Calculated properties

When a Si dangling bond (backed by three Si) near the interface of Al2O3 on Si(001) (0.5 Å into the Si from interface 2, the lower (001) face of Si against Al2O3, total charge 0, reaction: among the atoms of Si• + HCl, a step that breaks O-H) is calculated with r²SCAN+rVV10 (remark: one path at one site in one model; a more direct path may be much lower; the start was held apart, and is no minimum; more than one step, with one saddle converged; the start differs between HSE06 and r2SCAN; not checked against measurements), the energy barrier from the initial state to the transition state is 0.55 eV.
We ran DFT (r2SCAN) on an O vacancy near the interface of amorphous SiO2 on β-Ga2O3(-201) (5.1 Å into the amorphous SiO2 from interface 1, total charge 0, reaction: Si-Si + HF → Si-F + H-Si) (remark: one path at one site in one model; an end point may not be fully relaxed; not checked against measurements) and found that its energy barrier from the initial state to the transition state is 1.31 eV, its barrier height for the reverse reaction is 2.97 eV and its ΔE$_{rxn}$ is -1.65 eV.
We ran r²SCAN+rVV10 on a Si DB backed by three Si atoms near the Si(001)/HfO$_{2}$ interface (0.6 Å into the Si from interface 1, the upper (001) face of Si against HfO2, total charge 0, reaction: Si• + HCl → Si-Cl + H) (remark: one path at one site in one model; the bonds that change differ from those named; the released atom ends up bonded, not free; more than one step, with one saddle converged; not checked against measurements) and found that its energy barrier from the initial state to the transition state is 0.02 eV and its barrier height for the reverse reaction is 1.43 eV.
When a near-interface N dangling bond back-bonded to two Si for Si$_{3}$N$_{4}$ on polar Al$_{0.25}$Ga$_{0.75}$N faces (4.8 Å into the amorphous Si3N4 from interface 2, the N face, (000-1), of Al0.25Ga0.75N against Si3N4, total charge 0, reaction: N-H + H′2 → N-H′ + HH′) is calculated with hybrid DFT (HSE06) (remark: one path at one site in one model; more than one step, with one saddle converged; HSE06 and r2SCAN have different tops; not checked against measurements), the energy barrier from the initial state to the transition state is 0.98 eV and the barrier height for the reverse reaction is 0.98 eV.
When a regular O atom near the interface of SiO2 on Si0.5Ge0.5(001) strained to Si (0.3 Å into the Si0.5Ge0.5 from interface 1, total charge +1, reaction: H in a bond of the channel → H on the interface's O) is calculated with DFT (r2SCAN) (remark: one path at one site in one model; more than one step, with one saddle converged; not checked against measurements), the energy barrier from the initial state to the transition state is 1.71 eV and the barrier height for the reverse reaction is 1.41 eV.
We ran r²SCAN+rVV10 on a Si dangling bond (backed by two Si and one Ge) near the interface of HfO2/SiO2 on Si0.75Ge0.25(001) strained to Si (0.4 Å into the Si0.75Ge0.25 from interface 1, the upper (001) face of Si0.75Ge0.25 against SiO2, total charge 0, reaction: Si• + HCl → Si-Cl + H) (remark: one path at one site in one model; the released atom ends up bonded, not free; an end point may not be fully relaxed; not checked against measurements) and found that its energy barrier from the initial state to the transition state is 1.26 eV.
When a Ge DB backed by three Ge atoms near the Ge(001)/GeO$_{2}$ interface (0.9 Å into the Ge from interface 1, total charge 0, reaction: Ge-Cl + H2O → Ge-OH + HCl) is calculated with r²SCAN+rVV10 (remark: one path at one site in one model; not checked against measurements), the energy barrier from the initial state to the transition state is 0.97 eV.
We ran DFT (r2SCAN) on an Si2N• center near the Si$_{3}$N$_{4}$/Si(001) interface (1.6 Å into the amorphous Si3N4 from interface 1, total charge -1, reaction: N-H + H in a bond of the channel → bare N + H2) (remark: one path at one site in one model; the bonds that change differ from those named; not checked against measurements) and found that its energy barrier from the initial state to the transition state is 2.28 eV, its barrier height for the reverse reaction is 0.54 eV and its ΔE$_{rxn}$ is 1.74 eV.
We ran RPBE on a Si DB backed by three Si atoms near the Si(001)/HfSiO$_{4}$ interface (0.5 Å into the Si from interface 2, the lower (001) face of Si against HfSiO4, total charge 0, reaction: Si-F + H2O → Si-OH + HF) (remark: one path at one site in one model; an end point may not be fully relaxed; not checked against measurements) and found that its energy barrier from the initial state to the transition state is 0.45 eV, its barrier height for the reverse reaction is 0.56 eV and its ΔE$_{rxn}$ is -0.11 eV.
We ran hybrid DFT (HSE06) on OSi2≡Si• centre near the SiO$_{2}$ interface on Si(001) (model 3) (0.7 Å into the Si from interface 2, total charge -1, reaction: Si-H → H in one of that atom's back bonds) (remark: one path at one site in one model; a carrier stays in the bands, so the reacting atoms have another charge; this method missed its lab check) and found that its energy barrier from the initial state to the transition state is 1.96 eV, its barrier height for the reverse reaction is 0.07 eV and its ΔE$_{rxn}$ is 1.89 eV.
When an O vacancy near the interface of Al2O3 on In-terminated InP(001) (2.5 Å into the amorphous Al2O3 from interface 1, the upper cation-terminated (001) face of InP against Al2O3, total charge +1, reaction: H in the O vacancy → the vacancy + H on a nearby anion) is calculated with hybrid DFT (HSE06) (remark: one path at one site in one model; not checked against measurements), the energy barrier from the initial state to the transition state is 1.64 eV, the barrier height for the reverse reaction is 0.38 eV and the ΔE$_{rxn}$ is 1.26 eV.
When an O vacancy near the SiO$_{2}$/Al$_{0.25}$Ga$_{0.75}$N interface, polar faces of Al$_{0.25}$Ga$_{0.75}$N (5.9 Å into the amorphous SiO2 from interface 1, the metal face, (0001), of Al0.25Ga0.75N against SiO2, total charge 0, reaction: among the atoms of Si-Si + H2, a step that breaks H-H and forms Si-H and Si-H) is calculated with r²SCAN+rVV10 (remark: one path at one site in one model; a more direct path may be much lower; may include a change elsewhere in the stack; the reactants have a lower arrangement; not checked against measurements), the energy barrier from the initial state to the transition state is 1.55 eV.
When an N dangling bond (backed by three Ga) near the interface of SiO2 on the polar faces of GaN (0.9 Å into the GaN from interface 2, the N face, (000-1), of GaN against SiO2, total charge 0, reaction: N-H + H′2 → N-H′ + HH′) is calculated with r²SCAN+rVV10 (remark: one path at one site in one model; not checked against measurements), the energy barrier from the initial state to the transition state is 2.43 eV, the barrier height for the reverse reaction is 2.43 eV and the ΔE$_{rxn}$ is 0.00 eV.
We ran HISS on near-interfacial V_O in an amorphous Hf$_{0.5}$Zr$_{0.5}$O$_{2}$/SiO$_{2}$ bilayer, both layers amorphous (1.2 Å into the amorphous Hf0.5Zr0.5O2 from interface 1, total charge +2, reaction: H in the O vacancy + H on a nearby anion → the vacancy + H2) (remark: one path at one site in one model; may include a change elsewhere in the stack; not checked against measurements) and found that its energy barrier from the initial state to the transition state is 1.44 eV, its barrier height for the reverse reaction is 1.21 eV and its ΔE$_{rxn}$ is 0.23 eV.
When an O vacancy near the interface of SiO2 on Si0.75Ge0.25(001) strained to Si (2.0 Å into the amorphous SiO2 from interface 1, total charge 0, reaction: Si-Si + HF → Si-F + H-Si) is calculated with hybrid DFT (HSE06) (remark: one path at one site in one model; may include a change elsewhere in the stack; not checked against measurements), the energy barrier from the initial state to the transition state is 1.14 eV, the barrier height for the reverse reaction is 2.60 eV and the ΔE$_{rxn}$ is -1.46 eV.
When a Ge DB backed by three Ge atoms near the Ge(001)/HfO$_{2}$ interface (0.7 Å into the Ge from interface 2, the lower (001) face of Ge against HfO2, total charge 0, reaction: Ge• + HF → Ge-F + H) is calculated with DFT (r2SCAN) (remark: one path at one site in one model; the released atom ends up bonded, not free; not checked against measurements), the energy barrier from the initial state to the transition state is 0.07 eV.